Simulation summary

We ran PBEsol at r2SCAN's lattice on a complex of oxygen-site carbon and hafnium-site magnesium (C_O–Mg_Hf) in ferroelectric orthorhombic hafnium oxide (charge +4, at a 4-fold site of O, C1 symmetry) and found that its interatomic distance d_C–O from the defect C, averaged over 3 adjacent O atoms is 1.295 angstrom and its interatomic distance d_Mg–O from the defect Mg, averaged over 3 adjacent O atoms is 1.923 angstrom.